compound	space group	system	functional	remark	principal ¹⁷O hyperfine value (smallest in size) [MHz]	principal ¹⁷O hyperfine value (middle in size) [MHz]	principal ¹⁷O hyperfine value (largest in size) [MHz]	core-polarization part of the isotropic ¹⁷O hyperfine coupling [MHz]
HfO2	Pca21	vacancy of O next to a vacancy of O, charge +1, spin 1/2, on the O site with 3 Hf at a mean 2.10 Å and the O site with 4 Hf at a mean 2.18 Å, about C1 symmetry, nucleus: O with 3 Hf at 2.05 to 2.16 Å, 2.11 Å from the atom with the most spin	HSE06	the electron may be partly the host's own	-7.77	-8.01	-16.9	2.19
α-quartz SiO2	P3221	interstitial silver atom (Ag_i), charge +2, spin 1/2, about C2 symmetry, nucleus: O with 2 Si at 1.64 to 1.66 Å and 1 Ag at 2.41 Å, 2.41 Å from the atom with the most spin, mean of 2 alike	HSE06	-	-9.34	-9.39	-39.2	7.85